Calculated properties

DFT (PBEsol) gives Ag at the Σ17 (410)[001] symmetric tilt grain boundary in fcc Cu (one solute atom per 0.79 nm²) (remark: only its sign in r2SCAN was checked against measurements) a Δ(2γ_int) per solute atom in the Rice-Wang model, solute in the as-cleaved position (negative = embrittling) of 0.18 eV.
RPBE gives S substituting for Si at the metastable form of the coincidence interface of Si-terminated NiSi2(111) with O-terminated α-quartz SiO2(0001) (interfacial solute density of one atom per 0.88 nm², 7:4 surface cells in coincidence at 19.1°, SiO<sub>2</sub> side strained by 2.4% and 2.4%) (remark: the same calculation in r2SCAN missed its lab check; an idealized interface, with no sites tried inside the SiO2; the partner has distorted; the clean interface may be only metastable; the two sides sheared, so it depends on the coverage; the fracture surfaces are metastable; the conductor would break within itself first; the bare oxygen-rich face may have a lower form) a solute-induced change in the work of separation per solute atom in the Rice-Wang model, solute on the NiSi<sub>2</sub> side after fracture (negative = embrittling) of -1.76 eV.
DFT (PBEsol) predicts that S in place of an interfacial Al atom in the Al<sub>3</sub>Sc(111)/Ru(0001) coincidence cell (one solute per 0.87 nm² of interface, lattice-matched at 3:13 surface cells with a 16.1° twist, mismatch strain of 2.7% and 2.7% taken up by Ru) (remark: the same calculation in r2SCAN missed its lab check; an idealized interface, with no sites tried inside the Ru; the two sides sheared, so it depends on the coverage; the conductor would break within itself first) has a solute-induced change in the work of separation per solute atom in the Rice-Wang model, solute on the Al<sub>3</sub>Sc side after fracture (negative = embrittling) of -0.66 eV.
DFT (PBEsol) gives W at the Σ11 (332) symmetric tilt grain boundary about [1-10] in bcc Mo (areal solute density 1/0.93 nm⁻²) (remark: only its sign in r2SCAN was checked against measurements) a change in ideal work of separation per segregant atom, Rice-Wang thermodynamic model, segregant at its most favourable site on either fracture surface (negative if embrittling) of 0.00 eV.